Calculated properties

H_i in low-density a-InGaZnO<sub>4</sub> (ρ = 5.24 g/cm³), charge +1, as a hydroxyl whose O is bonded to In at 2.17 Å, In at 2.17 Å, with the next O 2.17 Å from H by DFT-r2SCAN (remark: a learned potential made the glass; this method's wavenumbers just missed their lab check) -> calculated harmonic O-H stretch frequency 3638 cm⁻¹, O–H bond length 0.973 Å, Bader charge on H 0.59 e
interstitial H in amorphous In-Ga-Zn-O with an In:Ga:Zn atomic ratio of 2:3:1, charge +1, as a hydroxyl whose O is bonded to Ga at 1.90 Å, In at 2.09 Å, with the next O 1.67 Å from H by DFT-r2SCAN (remark: a learned potential made the glass; this method's wavenumbers just missed their lab check) -> calculated harmonic O-H stretch frequency 3276 cm⁻¹, O–H bond length 0.983 Å, Bader charge on H 0.63 e
interstitial H in amorphous In-Ga-Zn oxide (In:Ga:Zn = 3:1:1), charge -1, as a hydroxyl whose O is bonded to Zn at 2.10 Å, In at 2.30 Å, In at 2.36 Å, with the next O 2.07 Å from H by DFT-r2SCAN (remark: a learned potential made the glass; this method's wavenumbers just missed their lab check) -> calculated harmonic O-H stretch frequency 3447 cm⁻¹, O–H bond length 0.981 Å, Bader charge on H 0.59 e
interstitial H in amorphous In-Ga-O with an In/Ga atomic ratio of 1/2, charge +1, as a hydroxyl whose O is bonded to Ga at 1.88 Å, Ga at 1.90 Å, with the next O 1.77 Å from H by DFT-r2SCAN (remark: a learned potential made the glass; this method's wavenumbers just missed their lab check) -> calculated harmonic O-H stretch frequency 3170 cm⁻¹, O–H bond length 0.996 Å, Bader charge on H 0.65 e
interstitial H in amorphous Ga-Zn-O with an Ga/Zn atomic ratio of 1/1, charge -1, as a hydroxyl whose O is bonded to Ga at 1.86 Å, Zn at 2.14 Å, with the next O 1.93 Å from H by DFT-r2SCAN (remark: a learned potential made the glass; this method's wavenumbers just missed their lab check) -> calculated harmonic O-H stretch frequency 3480 cm⁻¹, O–H bond length 0.979 Å, Bader charge on H 0.61 e
interstitial H in amorphous In-Ga-Zn-O with an In:Ga:Zn atomic ratio of 2:1:2, charge +1, as a hydroxyl whose O is bonded to In at 2.21 Å, In at 2.32 Å, In at 2.34 Å, with the next O 1.82 Å from H by DFT-r2SCAN (remark: a learned potential made the glass; this method's wavenumbers just missed their lab check) -> calculated harmonic O-H stretch frequency 3203 cm⁻¹, O–H bond length 0.993 Å, Bader charge on H 0.60 e
interstitial H in amorphous In-Zn-O with an In/Zn atomic ratio of 1/2, charge -1, as a hydroxyl whose O is bonded to Zn at 1.90 Å, Zn at 2.05 Å, with the next O 1.55 Å from H by DFT-r2SCAN (remark: a learned potential made the glass; this method's wavenumbers just missed their lab check) -> calculated harmonic O-H stretch frequency 2845 cm⁻¹, O–H bond length 1.007 Å, Bader charge on H 0.61 e
interstitial H in amorphous In-Ga-Zn-O with an In:Ga:Zn atomic ratio of 2:1:1, charge -1, as a hydroxyl whose O is bonded to Ga at 2.02 Å, In at 2.19 Å, In at 2.29 Å, with the next O 1.45 Å from H by DFT-r2SCAN (remark: a learned potential made the glass; this method's wavenumbers just missed their lab check) -> calculated harmonic O-H stretch frequency 2242 cm⁻¹, O–H bond length 1.043 Å, Bader charge on H 0.63 e
interstitial H in amorphous In-Zn-O with an In/Zn atomic ratio of 5/1, charge +1, as a hydroxyl whose O is bonded to In at 2.24 Å, In at 2.37 Å, In at 2.46 Å, with the next O 2.45 Å from H by DFT-r2SCAN (remark: a learned potential made the glass; this method's wavenumbers just missed their lab check) -> calculated harmonic O-H stretch frequency 3660 cm⁻¹, O–H bond length 0.971 Å, Bader charge on H 0.57 e
interstitial H in amorphous In-Ga-O with an In/Ga atomic ratio of 3/1, charge +1, as a hydroxyl whose O is bonded to In at 2.18 Å, In at 2.21 Å, In at 2.24 Å, with the next O 1.78 Å from H by DFT-r2SCAN (remark: a learned potential made the glass; this method's wavenumbers just missed their lab check) -> calculated harmonic O-H stretch frequency 3289 cm⁻¹, O–H bond length 0.988 Å, Bader charge on H 0.60 e
interstitial H in amorphous Ga-Zn-O with an Ga/Zn atomic ratio of 1/5, charge +1, as a hydroxyl whose O is bonded to Zn at 1.99 Å, Zn at 2.09 Å, Zn at 2.10 Å, with the next O 2.65 Å from H by DFT-r2SCAN (remark: a learned potential made the glass; this method's wavenumbers just missed their lab check) -> calculated harmonic O-H stretch frequency 3711 cm⁻¹, O–H bond length 0.968 Å, Bader charge on H 0.57 e
interstitial H in amorphous In-Ga-Zn-O with an In:Ga:Zn atomic ratio of 1:4:1, charge +1, as a hydroxyl whose O is bonded to Ga at 1.85 Å, In at 2.22 Å, with the next O 2.33 Å from H by DFT-r2SCAN (remark: a learned potential made the glass; this method's wavenumbers just missed their lab check) -> calculated harmonic O-H stretch frequency 3692 cm⁻¹, O–H bond length 0.969 Å, Bader charge on H 0.61 e